First-principles data

DFT-LDA predicts that the (001) surface of monoclinic B3 Co2 Ni1 Ta1 W2 (P2_1/c) (no spin) has a work function of 4.5 eV.

r²SCAN predicts that the (104) surface of tetragonal Co1 Fe6 Mn1 (P4/mmm) has a work function of 4.7 eV.

r²SCAN predicts that the (110) surface of KWO3 (Pm-3m) has a work function of 3.5 eV.

r²SCAN gives the (221) surface of tetragonal Pd2 Y3 (P4/mbm) a work function of 3.2 eV.

r²SCAN gives the (010) surface of orthorhombic Se1 Si3 Zr2 (Cmcm) a work function of 4.9 eV.

r²SCAN predicts that the (11-20) surface of YPt2B (P6222) has a work function of 4.0 eV.

r²SCAN predicts that the (210) surface of orthorhombic Co1 Fe1 Si1 (Pnma) has a work function of 4.7 eV.

r²SCAN predicts that the (110) surface of tetragonal Cu1 Ga4 Li2 (P4/mmm) has a work function of 3.9 eV.

r²SCAN gives the (0001) surface of Li2Mg3Ni (P-3m1) (no spin) a work function of 3.3 eV.

r2SCAN+rVV10 gives the (10-1) surface of monoclinic Co1 Er3 I3 (P2_1/m) (no spin) a work function of 3.8 eV.

GGA-PBEsol gives the (114) surface of tetragonal Ac1 Cu1 Sb2 (I4/mmm) a work function of 4.0 eV.

r²SCAN gives the (100) surface of orthorhombic B2 Co3 Mn1 (Fmm2) a work function of 5.0 eV.

r²SCAN predicts that the (110) surface of tetragonal Al2 Cu3 (I4/mmm) has a work function of 4.7 eV.

r²SCAN gives the (001) surface of Hf2GeSiAs2 (P-4m2) a work function of 5.1 eV.

r²SCAN gives the (211) surface of CuBe (Pm-3m) a work function of 4.5 eV.

r²SCAN gives the (10-14) surface of BaThS2 (R-3m) a work function of 1.8 eV.

r²SCAN gives the (210) surface of NiPSe (P213) (no spin) a work function of 5.1 eV.

r²SCAN predicts that the (100) surface of orthorhombic Ga2 Ir1 O6 (Pnnm) has a work function of 7.0 eV.

GGA-PBEsol predicts that the (0001) surface of hexagonal Cr2 N1 Pt2 (P6_3/mmc) (no spin) has a work function of 5.4 eV.

r²SCAN predicts that the (10-11) surface of D019 Co3Pt (P6_3/mmc) has a work function of 4.5 eV.

r2SCAN+rVV10 gives the (001) surface of tetragonal PdBi2 a work function of 3.8 eV.

r²SCAN gives the (312) surface of BaNi2P4 (I4/mmm) (no spin) a work function of 3.5 eV.

r²SCAN predicts that the (105) surface of tetragonal Al2 Th1 (I4_1/amd) has a work function of 4.1 eV.

r²SCAN gives the (331) surface of MgCu2-type CeOs2 a work function of 3.4 eV.

r²SCAN gives the (131) surface of orthorhombic Ir1 Ti1 (Cmcm) a work function of 4.5 eV.

r2SCAN+rVV10 gives the (100) surface of cubic Os2 Sn1 Ti1 (Fm-3m) a work function of 4.8 eV.

r²SCAN gives the (101) surface of FeRh2Zn (I4/mmm) a work function of 4.5 eV.

r²SCAN predicts that the (001) surface of monoclinic C3 Li1 O2 Ta2 Zr2 (P2/m) has a work function of 1.2 eV.

r²SCAN predicts that the (0001) surface of Sc2TaSn2N2 (P-6m2) has a work function of 4.8 eV.

r²SCAN gives the (104) surface of Mg3Rh2Pd2Pb (P4/mmm) a work function of 4.2 eV.

r²SCAN gives the (110) surface of Mg4Ag3Tl (P4/mmm) a work function of 4.0 eV.

r²SCAN predicts that the (11-20) surface of hexagonal Pt1 Ta4 Zn2 (P6_222) has a work function of 4.7 eV.